First-principles data

ZrSe2 (space group P-3m1), -3% uniaxial strain parallel to [11-20] by DFT (LDA) => E_strain 7.721 meV atom⁻¹, longitudinal stress in uniaxial tension (+) or compression (−) -3.279 GPa